rMS-RPBEl gives chlorine incorporated on the selenium sublattice (Cl_Se) in chalcopyrite CuBSe2 (substituted fraction x = 1/16) (remark: doubtful) a total spin magnetic moment of the cell of 0.333 μB and a largest local spin magnetic moment μ_spin of 0.051 μB.
DFT-LDA predicts that N substituting for O (site 2 of 2) in MgIn2GeO6 (R3) (1 in 24) has a total spin magnetic moment of the cell of 1 μB and a largest local spin magnetic moment μ_spin of 0.663 μB.
hybrid DFT (HSE06) gives cobalt incorporated on the arsenic sublattice (Co_As) in Cu3AsSe4 (I-42m) (substituted fraction x = 1/4) a total spin magnetic moment of the cell of 2.808 μB and a largest local spin magnetic moment μ_spin of 2.363 μB.
hybrid DFT (HSE06) gives manganese incorporated on the copper sublattice (Mn_Cu) in Cu2ZnGaTe4 (I-42m) (substituted fraction x = 1/8) (remark: doubtful: the k-mesh, or the interpolation on it, may be too coarse) a total spin magnetic moment of the cell of 4.194 μB.
r2SCAN+D3(BJ) predicts that Ge substituting for V in Mg3V2O8 (Cmce) (1 in 4) has a total spin magnetic moment of the cell of 1 μB and a largest local spin magnetic moment μ_spin of 0.319 μB.
MGGAC predicts that silicon incorporated on the magnesium sublattice (Si_Mg) in wolframite-type magnesium molybdate (P2/c) (doped with 12.5% silicon) has a total spin magnetic moment of the cell of 1.999 μB and a largest local spin magnetic moment μ_spin of 0.773 μB.
DFT (PBEsol) predicts that vanadium incorporated on the zinc sublattice in 2H-zinc monosulfide (substituted fraction x = 1/24) has a total spin magnetic moment of the cell of 3 μB and a largest local spin magnetic moment μ_spin of 2.244 μB.
DFT (PBEsol) predicts that ruthenium incorporated on the iron sublattice (Ru_Fe) in K3NaFe2O8 (P-3m1) (substituted fraction x = 1/6) has a total spin magnetic moment of the cell of 12 μB and a largest local spin magnetic moment μ_spin of 1.240 μB.